r2SCAN+rVV10 gives tetrakis(dimethylamido)hafnium adsorbed on a full inhibitor layer of trimethoxy(propyl)silane (bound by Si(nPr)(OMe)3 → SiC6H15O3* + ½ H2; 1.9 per nm²) on clean Ru(0001) (A = 1.57 nm² per cell) a d$_{min}$(N_molecule–H_inhibitor) of 2.61 Å, a precursor Hf height above the top non-hydrogen atom of the undisturbed layer of 2.2 Å and a net Bader charge of the adsorbed molecule of 0.01 e. r2SCAN+rVV10 predicts that tetrakis(dimethylamido)molybdenum adsorbed on a full inhibitor layer of acetylacetone (enol) (bound by Hacac → C5H7O2* + ½ H2; 2.7 per nm²) on clean W(110) (A = 1.48 nm² per cell) has a d$_{min}$(N_molecule–H_inhibitor) of 2.51 Å, a precursor Mo height above the top non-hydrogen atom of the undisturbed layer of 3.9 Å and a net Bader charge of the adsorbed molecule of 0.21 e. r2SCAN+rVV10 gives tetrakis(dimethylamido)hafnium adsorbed on a full inhibitor layer of methanesulfonic acid (bound by MeSO3H + OH* → CH3SO3* + H2O; 4.2 per nm²), less one molecule per cell, on amorphous HfO2 with 6.7 OH per nm² (1.19 nm² cell) (remark: one patch of a glass that a learned potential made; the reference layer relaxed to a lower form) a d$_{min}$(N_molecule–H_inhibitor) of 2.32 Å, a precursor Hf height above the top non-hydrogen atom of the undisturbed layer of 1.6 Å and a net Bader charge of the adsorbed molecule of 0.04 e. r2SCAN+rVV10 predicts that tetrakis(dimethylamido)molybdenum adsorbed on a full inhibitor layer of aniline (bound by aniline → C6H6N* + ½ H2; 4.5 per nm²), less one molecule per cell, on bare TiN(100) slab (A = 1.78 nm² per cell) has a d$_{min}$(N_molecule–H_inhibitor) of 2.42 Å, a precursor Mo height above the top non-hydrogen atom of the undisturbed layer of 1.2 Å and a net Bader charge of the adsorbed molecule of 0.40 e.